DFT results

At the r2SCAN meta-GGA level, GaVO4 (space group Cmcm) (non-spin-polarized) shows a B0 of 112 GPa. At the r2SCAN meta-GGA level, V3Te2 (space group I4/mmm) shows a B0 of 37 GPa. According to r2SCAN meta-GGA, BiAlS2 (space group P2/c) has a B0 of 77 GPa. At the r2SCAN meta-GGA level, L-Mg2NF shows a B0 of 113 GPa. At the r2SCAN+U+rVV10 level, Li2SnV3O8 (space group Cc) shows a B0 of 153 GPa. At the r2SCAN meta-GGA level, Cd2WMoO8 (space group I-4) shows a B0 of 106 GPa. At the r2SCAN meta-GGA level, Ti3Mn2In (space group P3m1) shows a B0 of 88 GPa. At the r2SCAN+rVV10 level, Pt5Te4 (space group P2_1/c) shows a B0 of 132 GPa. At the r2SCAN meta-GGA level, V2WO6 (space group P4_2/mnm) shows a B0 of 223 GPa. At the r2SCAN meta-GGA level, BaS2 (space group C2/c) shows a B0 of 38 GPa. According to r2SCAN meta-GGA, Ba8Mn8O21 (space group Pm) has a B0 of 107 GPa. According to r2SCAN meta-GGA, ScCo2 (space group Fd-3m) (no spin) has a B0 of 177 GPa. According to r2SCAN meta-GGA, InAlBi2 (space group I-42d) has a B0 of 40 GPa. At the r2SCAN+rVV10 level, Sr4SbAsO (space group I4mm) shows a B0 of 47 GPa. At the r2SCAN meta-GGA level, Ca3MgO4 (space group R-3m) shows a B0 of 125 GPa. According to r2SCAN+rVV10, In2Te (space group P-3m1) has a B0 of 32 GPa.